Formula, Case, Method, Remark, Result
the gas-phase ligand exchange MoOCl4 + AlH3 → MoH(O)Cl3 + AlH2Cl, -, CCSD(T)//ωB97X-D3(BJ) (ωB97X-V for some structures), "not checked against measurements; its basis overbinds saddles with such heavy atoms, so the barrier is probably too low", enthalpy change at 298 K from the separated reactants to the singlet activated complex of step 2 of 2 -95.9 kJ mol⁻¹
a-InGaO (In:Ga = 1:1), "In atom (bonded to 4 O at 2.01 to 2.12 Å), defect-free, quenched sample 4", r²SCAN with semicore states, "such values missed their lab check, which had only other elements; a learned potential made the glass", C_Q(¹¹⁵In) -355 MHz
elementary step Al(CH3)2ClF* + * → Al(CH3)ClF* + CH3* on Al-terminated RuAl(100), -, harmonic transition-state theory on rev-vdW-DF2, this method missed its lab check on barriers, "log10 kf(200 °C) in s⁻¹ 6.5; log10 kf(300 °C) in s⁻¹ 7.4; log10 kf(400 °C) in s⁻¹ 8.0; 300 °C reverse rate constant per site at unit coverages, log10(k/s⁻¹) 7.0"
interstitial hydrogen in amorphous gallium zinc oxide (Ga:Zn = 1:2), 156-atom sample no. 7, hybrid DFT (HSE06), a learned potential made the glass; not checked against measurements; the RPA puts such levels lower in energy, "Ec − E(+1/-1) between the ground-state sites of the two charge states (q = -1: hydride only) -0.50 eV; thermodynamic (+1/-1) level measured downwards from the conduction band minimum, with the site optimized separately for each charge state -0.48 eV"
low-density non-crystalline InGaZnO4 (mass density 4.75 g/cm³), "O atom (bonded to 2 In and 1 Zn; 3.17 Å from the defect) at interstitial H (charge -1; as H on metal; nearest metals In at 1.7 Å, Zn at 3.2 Å, Ga at 3.4 Å, Ga at 3.7 Å and Zn at 3.8 Å)", DFT (r2SCAN), such values missed their lab check; a learned potential made the glass; usually not the lowest form at this charge, ¹⁷O quadrupole coupling constant (C_Q) 5.14 MHz; EFG asymmetry parameter η 0.64
substitutional Al on the Zr site with a paired O vacancy at the 180° domain boundary on the (100) plane in polar Pca2₁ ZrO2, "with the tetragonal pattern reversed and the polar layers in register, charge +1, defect at (0, 0, 0) and (-0.25, -0.25, 0.25) of the non-polar parent's cell, 3-fold O site, one defect per 51 Å² of wall", PBEsol on r²SCAN+rVV10 geometries, "not checked against measurements; uncorrected for its images' field, which can attract the wall", magnitude of the energy change of the defect from one domain to the other 0.009 eV
a-InGaO (In:Ga = 1:2), "O atom (bonded to 1 In and 2 Ga; 3.92 Å from the defect) at an O vacancy (charge +2; the missing O was bonded to 4 In; nearest metals In at 2.0 Å, In at 2.2 Å, In at 2.5 Å, Ga at 3.2 Å and In at 3.5 Å)", DFT (r2SCAN), such values missed their lab check; a learned potential made the glass; includes a lasting rearrangement of the glass, ¹⁷O quadrupole coupling constant (C_Q) 5.79 MHz; EFG asymmetry parameter η 0.54
reaction Li(O2CH)(g) + e⁻ → Li⁺(g) + O2CH⁻(g) + e⁻, -, PBE0-D3(BJ)//ωB97X-D3(BJ), not checked against measurements, thermochemical threshold at 0 K 7.29 eV
Al(dmap)(CH3) adsorbed on Al-terminated θ-CuAl2(001) precovered with 10.9 O per nm², "1.83 nm² cell, dmap: 1-dimethylamino-2-propoxide", rev-vdW-DF2, this method missed its lab check on clean surfaces; the surface itself rearranges; the layer rearranges into a lower form than its reference, "formation energy (reference states: Al(s), CH4(g), H2O(g), NH3(g), H2(g)) 1.20 eV"
gaseous PtO2⁺, "doublet, cation of: platinum dioxide", ωB97X-D3(BJ), -, minimum center–ligand bond length r(Pt–O) 1.726 angstrom; maximum Pt–O distance (central atom to ligand) 1.755 angstrom; O–Pt–O angle 180 deg
clean Cu(111) surface, "surface Cu atom (bonded to 9 Cu, and to C of the adsorbate; 0.1 Å above the adsorbate-free surface's top heavy atom) beside intact adsorbed hexafluoroacetylacetone (enol), coverage 1.14 per nm²", r²SCAN+rVV10, -, minimum Cu–Cu bond length 2.50 angstrom; max. Cu-Cu bond distance 2.58 angstrom; interatomic distance of the Cu-C bond (substrate to adsorbate) 2.05 angstrom
"dimerized Si(100) (2×1) fully covered by NH2/H pairs, one per dimer, with the NH2 groups in line along one side of the row", "Si atom (bonded to 2 H and 2 Cl, and to N of the surface) of intact adsorbed SiH2Cl2, coverage 0.85 per nm²", r²SCAN+rVV10, "at best metastable, as a reacted form is lower", Si–H bond length 1.48 angstrom; shortest Si–Cl bond length 2.08 angstrom; maximum Si–Cl bond length 2.18 angstrom; length of the Si-N bond to the substrate 2.11 angstrom; height relative to the topmost heavy atom of the surface before adsorption 0.8 angstrom
single Ru atom adsorbed on Co(0001), -, RPBE, -, "minimum adatom–Co distance in the ground-state adsorption geometry 2.36 angstrom; perpendicular height over the clean surface's highest atom, in the most favorable site 1.84 angstrom; Bader partial charge at the energetically preferred site -0.11 e; absolute value of the Hirshfeld-projected spin moment on the adatom, most stable site 2.07 Bohr magnetons; relative energy of the hcp site with respect to the fcc site -0.073 eV"
an isolated pair of neutral Sb and Au atoms, "lowest electronic state found, relative to the separate atoms", scalar-relativistic CCSD(T), not checked against measurements, pair potential V(r) at r = 0.9 Å 525.3 eV; pair potential V(r) at r = 1 Å 334.3 eV; pair potential V(r) at r = 1.1 Å 216.2 eV; pair potential V(r) at r = 1.2 Å 140.4 eV; pair potential V(r) at r = 1.3 Å 90.12 eV; pair potential V(r) at r = 1.4 Å 57.13 eV
the reaction Al(CH3CH(CH2)CH3)F2* → AlF2* + CH3CH(CH2)CH3* on Al-terminated γ-TiAl(110), -, r²SCAN+rVV10//rev-vdW-DF2, this method puts whole depositions too far uphill; the slab's lower magnetic state isn't used, energy of reaction with all species adsorbed separately 0.68 eV
free pair of neutral cobalt and antimony atoms, "lowest electronic state found, spin-unrestricted", scalar-relativistic r²SCAN, -, S² expectation value at an internuclear distance of 0.7 Å 2.01; S² expectation value at an internuclear distance of 0.8 Å 2.01; S² expectation value at an internuclear distance of 0.9 Å 0.00; S² expectation value at an internuclear distance of 1 Å 2.01; S² expectation value at an internuclear distance of 1.1 Å 2.06; S² expectation value at an internuclear distance of 1.2 Å 2.08